With r²SCAN (on a learned potential's structures, which DFT didn't relax again where its forces were small, with any size correction from that potential's own relaxations), we obtain for triclinic Na<sub>2</sub>Zn(SeO<sub>4</sub>)<sub>2</sub>·2H<sub>2</sub>O (space group P-1) a sodium vacancy migration energy of 1.12 eV.